Simulation summary

B20 osmium monosilicide | r2SCAN meta-GGA | calculated least direct gap: 0.67 eV; vs observed: band gap = 0.34 eV (cubic FeSi type, 300 K)
AgAuCl2 [R-3m, No. 166] | HSEsol | calculated least direct gap: 2.76 eV | calculated band gap with spin-orbit coupling: 2.69 eV | density: 6.11 g/cm³ | energy above competing phases: 35 meV/atom
silver bismuth sulphide (AgBiS2) [R-3m, No. 166] | HSE06 hybrid DFT | calculated least direct gap: 1.85 eV
Cs4TiSiAs4 [I222, No. 23] | HSE06 hybrid DFT | calculated least direct gap: 1.38 eV
Cu2MgGeTe4 [I-42m, No. 121] | HSE06 hybrid DFT | calculated least direct gap: 1.01 eV | density: 5.32 g/cm³ | energy above competing phases: 5 meV/atom
KReN2 [P6_3/mmc, No. 194] | HSE06 hybrid DFT | calculated least direct gap: 2.31 eV
Si2As [R-3] | HSE06+D3 | calculated least direct gap: 0.16 eV | density: 3.60 g/cm³ | energy above competing phases: 211 meV/atom
MgGa2GeN4 [I-42m, No. 121] | HSE06 hybrid DFT | calculated least direct gap: 3.45 eV | density: 5.27 g/cm³ | energy above competing phases: 26 meV/atom